Simulation summary

In₂GaAlP₄(112̄0) (P3m1) (8.1 Å slab) was studied in PBE, where its mean distance to the nearest neighbour equals 2.418 Å, its distance between the film's outermost nuclei equals 6.856 Å and its shortest distance between two atoms equals 2.308 Å. Pb₂OFCl(110) (Cmme) (10.6 Å slab) was studied in PBE, where its mean distance to the nearest neighbour equals 2.406 Å, its distance between the film's outermost nuclei equals 8.650 Å and its shortest distance between two atoms equals 2.155 Å. Within PBE, NbVP₂(010) (Imm2) (6.6 Å slab) is found to have a mean distance to the nearest neighbour of 2.425 Å, a distance between the film's outermost nuclei of 5.513 Å and a shortest distance between two atoms of 2.348 Å. Mg₃ZnO₄(010) (C2/m) (4.5 Å slab) was studied in PBEsol, where its mean distance to the nearest neighbour equals 2.027 Å, its distance between the film's outermost nuclei equals 2.938 Å and its shortest distance between two atoms equals 1.980 Å. Within PBEsol, the (101̄0) surface of TaN (tantalum nitride) (P6̄2m) (12.0 Å slab) is found to have a mean distance to the nearest neighbour of 2.073 Å, a distance between the film's outermost nuclei of 10.12 Å and a shortest distance between two atoms of 2.035 Å. Ga₂AlNP₂(112̄0) (P3m1) (5.5 Å slab) was studied in PBEsol, where its mean distance to the nearest neighbour equals 2.122 Å, its distance between the film's outermost nuclei equals 4.342 Å and its shortest distance between two atoms equals 1.865 Å. Within PBEsol, AlBP₂(100) (C2/m) (17.7 Å slab) is found to have a mean distance to the nearest neighbour of 2.005 Å, a distance between the film's outermost nuclei of 15.78 Å and a shortest distance between two atoms of 1.901 Å. RbInBr₄(010) (P2₁/c) (10.8 Å slab) was studied in PBEsol, where its mean distance to the nearest neighbour equals 2.688 Å, its distance between the film's outermost nuclei equals 11.85 Å and its shortest distance between two atoms equals 2.463 Å. The (010) surface of W2GeSi3 (Amm2) (6.9 Å film) was studied in PBEsol, where its mean distance to the nearest neighbour equals 2.535 Å, its distance between the film's outermost nuclei equals 5.077 Å and its shortest distance between two atoms equals 2.466 Å. Co₂GeS₂Se(001) (P2₁) (5.5 Å slab) was studied in PBEsol, where its mean distance to the nearest neighbour equals 2.189 Å, its distance between the film's outermost nuclei equals 3.988 Å and its shortest distance between two atoms equals 2.116 Å. The (100) surface of LaPd2Ge2 (I4/mmm) (8.7 Å film) was studied in PBEsol, where its mean distance to the nearest neighbour equals 2.599 Å, its distance between the film's outermost nuclei equals 6.852 Å and its shortest distance between two atoms equals 2.462 Å. TiMo(010) (Cmmm) (21.0 Å slab) was studied in PBE, where its mean distance to the nearest neighbour equals 2.678 Å, its distance between the film's outermost nuclei equals 18.64 Å and its shortest distance between two atoms equals 2.676 Å. α-gallium(III) oxide(0001) (R3̄c) (13.4 Å slab) was studied in PBEsol, where its mean distance to the nearest neighbour equals 1.895 Å, its distance between the film's outermost nuclei equals 11.38 Å and its shortest distance between two atoms equals 1.779 Å. Within PBE, the (11-20) surface of MoP (P-6m2) (8.1 Å film) is found to have a mean distance to the nearest neighbour of 2.420 Å, a distance between the film's outermost nuclei of 6.740 Å and a shortest distance between two atoms of 2.386 Å. Within PBE, the (010) surface of HfTiVN3 (Imm2) (8.7 Å film) is found to have a mean distance to the nearest neighbour of 2.091 Å, a distance between the film's outermost nuclei of 6.738 Å and a shortest distance between two atoms of 2.046 Å. PdNiSeTe(112̄0) (P3m1) (4.0 Å slab) was studied in PBE, where its mean distance to the nearest neighbour equals 2.434 Å, its distance between the film's outermost nuclei equals 2.772 Å and its shortest distance between two atoms equals 2.332 Å. TiNbCN(010) (C2/m) (4.6 Å slab) was studied in r2SCAN, where its mean distance to the nearest neighbour equals 2.102 Å, its distance between the film's outermost nuclei equals 3.173 Å and its shortest distance between two atoms equals 2.042 Å. A (112̄0) slab of TaB₂ (tantalum diboride) (roughly 9 Å in thickness, outermost Ta sites occupied by Nb) was studied in PBEsol, where its mean distance to the nearest neighbour equals 1.972 Å, its height between the outermost atoms equals 7.713 Å and its distance from a replaced site to the nearest atom of the rest of the film equals 2.354 Å. ZrCuSi₂(100) (P4/nmm) (5.5 Å slab) was studied in PBEsol, where its mean distance to the nearest neighbour equals 2.472 Å, its distance between the film's outermost nuclei equals 3.716 Å and its shortest distance between two atoms equals 2.308 Å. The (11-20) surface of ScAl2P3 (P-6m2) (7.3 Å film) was studied in PBE, where its mean distance to the nearest neighbour equals 2.431 Å, its distance between the film's outermost nuclei equals 6.537 Å and its shortest distance between two atoms equals 2.383 Å. Pb₂CdAs₂(100) (Cmc2₁) (9.0 Å slab) was studied in PBE, where its mean distance to the nearest neighbour equals 2.805 Å, its distance between the film's outermost nuclei equals 6.718 Å and its shortest distance between two atoms equals 2.660 Å. Within PBE, B3 aluminum arsenide(110) (16.2 Å slab) is found to have a mean distance to the nearest neighbour of 2.470 Å, a distance between the film's outermost nuclei of 14.66 Å and a shortest distance between two atoms of 2.447 Å. Within PBE, rock-salt sodium fluoride(001) (11.7 Å slab) is found to have a mean distance to the nearest neighbour of 2.343 Å, a distance between the film's outermost nuclei of 9.428 Å and a shortest distance between two atoms of 2.335 Å. A free-standing 2D crystal of NbSeTe (P6₃mc) (number of layers: 3) was studied in rev-vdW-DF2, where its mean distance to the nearest neighbour equals 2.673 Å, its height between the outermost atoms equals 16.97 Å and its mean spacing of the layers equals 6.726 Å. HfFeGe(101̄0) (P6̄2m) (11.2 Å slab) was studied in PBEsol, where its mean distance to the nearest neighbour equals 2.511 Å, its distance between the film's outermost nuclei equals 9.884 Å and its shortest distance between two atoms equals 2.331 Å. alpha-germanium telluride(112̄0) (8.4 Å slab) was studied in r2SCAN, where its mean distance to the nearest neighbour equals 2.758 Å, its distance between the film's outermost nuclei equals 6.402 Å and its shortest distance between two atoms equals 2.739 Å. Within r2SCAN, InAlSb₂(112̄0) (P3m1) (8.9 Å slab) is found to have a mean distance to the nearest neighbour of 2.702 Å, a distance between the film's outermost nuclei of 7.537 Å and a shortest distance between two atoms of 2.641 Å. Within PBEsol, rutile titanium dioxide(100) (4.6 Å slab) is found to have a mean distance to the nearest neighbour of 1.818 Å, a distance between the film's outermost nuclei of 4.093 Å and a shortest distance between two atoms of 1.809 Å. Within PBEsol, the (001) surface of VO2 (Pnma) (12.6 Å film) is found to have a mean distance to the nearest neighbour of 1.802 Å, a distance between the film's outermost nuclei of 11.18 Å and a shortest distance between two atoms of 1.754 Å. Within PBEsol, a (100) slab of TiSi₂ (titanium disilicide) (roughly 7 Å in thickness, outermost Ti sites occupied by Zr) is found to have a mean distance to the nearest neighbour of 2.493 Å, a height between the outermost atoms of 6.196 Å and a distance from a replaced site to the nearest atom of the rest of the film of 2.598 Å. The (11-20) surface of VSe (P63/mmc) (7.3 Å film) was studied in PBEsol (remark: not the ground state), where its mean distance to the nearest neighbour equals 2.470 Å, its distance between the film's outermost nuclei equals 5.976 Å and its shortest distance between two atoms equals 2.416 Å. Within PBEsol, PtPdTe₄(001) (P2₁/c) (9.9 Å slab) is found to have a mean distance to the nearest neighbour of 2.679 Å, a distance between the film's outermost nuclei of 8.369 Å and a shortest distance between two atoms of 2.656 Å.